Simulation summary

We ran r2SCAN on InAl2Sb3(100) (I-4m2) (4.4 Å film) and found that its conduction band minimum below the vacuum level is 3.7 eV.

We ran PBEsol on the (11-20) surface of Al2CO (R3m) (9.7 Å film) and found that its conduction band minimum below the vacuum level is 4.8 eV.

When a 2D sheet of tungsten trisulfide (WS3) (P4/ncc) (1 layer) is calculated with LDA, the conduction band minimum below the vacuum level is 4.8 eV.

When α-magnesium hydride(001) (12.0 Å film) is calculated with HSE06@PBE, the conduction band minimum below the vacuum level is 1.7 eV.

When kesterite Ag2ZnSiSe4(100) (12.0 Å film) is calculated with optB88-vdW, the conduction band minimum below the vacuum level is 4.6 eV.

When GeSi2(100) (C2/m) (5.9 Å film, hydrogen-capped) is calculated with HSE06@PBE, the conduction band minimum below the vacuum level is 3.1 eV.

When a (110)-oriented surface of lead metastannate (PbSnO3) (Cmcm) (12.4 Å film) is calculated with PBEsol, the conduction band minimum below the vacuum level is 3.9 eV.

When a 2D sheet of diindium pentatelluride (In2Te5) (Cmc21) (2 layers) is calculated with PBEsol, the conduction band minimum below the vacuum level is 4.1 eV.

When the (11-20) surface of In2NP (P3m1) (5.8 Å film) is calculated with HSE06, the conduction band minimum below the vacuum level is 4.4 eV.

When a 2D sheet of InGaSe2 is calculated with HSE06@PBE (remark: doubtful), the conduction band minimum below the vacuum level is 3.4 eV.

When a sheet of BiInSe3 (R3m) (1 layer) is calculated with RPBE+D3(BJ) (remark: doubtful), the conduction band minimum below the vacuum level is 4.4 eV.

When a 2D sheet of Hf3SeS5 is calculated with HSE06, the conduction band minimum below the vacuum level is 4.9 eV.

In experiments on SnS2 (P-3m1), the electron affinity is 4.2 eV. When a 2D sheet of 2H-tin disulfide (4 layers) is calculated with r2SCAN, the conduction band minimum below the vacuum level is 5.2 eV.

When GaAl2Sb3(11-20) (P3m1) (8.8 Å film) is calculated with LAK, the conduction band minimum below the vacuum level is 3.9 eV.

When TlInP2(11-20) (R3m) (10.7 Å film) is calculated with PBE+D3(BJ), the conduction band minimum below the vacuum level is 4.6 eV.

When SnSiO4(110) (C2221) (5.1 Å film) is calculated with PW91, the conduction band minimum below the vacuum level is 5.6 eV.